First-principles data

hexagonal AuHfGe (P-62m), 2 GPa
functional: PBEsol
mean atomic volume: 17.5 Å³ per atom

trigonal Ge3Si (P-3m1)
functional: LDA
ΔHf: 0.02 eV/atom

hexagonal InN (P63/mmc)
functional: PBE
G_VRH: 33.11 GPa
VRH Young's modulus: 92.41 GPa
energy relative to wurtzite: 376.1 meV atom⁻¹
Hill-averaged Poisson ratio: 0.396

tetragonal GaIn3Se4 (I-42m), under biaxial strain of -0.5% in the (001) plane
functional: vdW-DF2
computed band gap: 0.00 eV

rhombohedral Sn2AgIrHf2 (R3m)
functional: LDA
ΔHf: -0.54 eV/atom

tetragonal ZrHfO4 (P4/nbm)
functional: SevenNet-0 (machine-learned potential)
ΔHf: -3.42 eV/atom

trigonal Cd3Mg3SeTe5 (P3m1), sheared by +4.5% between the [11-20] and [1-100] axes
functional: PET-OMat-S (machine-learned potential)
energy relative to the unstrained structure: 2.711 meV atom⁻¹
shear stress τ: 0.564 GPa

trigonal SnSi2Ge3 (P3m1), under biaxial strain of -2.4% in the (11-20) plane
functional: GFN1-xTB (tight binding)
energy relative to the unstrained structure: 10.33 meV atom⁻¹
⟨σ∥⟩ (tension positive): -2.655 GPa

cubic MnTiLa2S6 (Fm-3m)
functional: HSE06
net spin moment: 0.48 μ_B/atom

tetragonal SnGe2S3 (I4/mmm)
functional: PBEsol
density: 4.808 g cm⁻³
mean distance to the closest neighbouring atom: 2.616 Å
a: 3.884 Å
cell parameter along the c axis: 16.49 Å
S-site bond length averaged over the 6 nearest neighbours: 2.747 Å

LiNbO3-type ZnTiO3 (R3c), +0.5% uniaxial strain along [1-100]
functional: rigid-ion Morse (force field)
mean atomic volume: 10.1 Å³ per atom

orthorhombic Ti2HfGeO8 (Imm2), in the HfSn2GeO8 lattice
functional: PBE+U
effective mass of electrons: 0.72 m0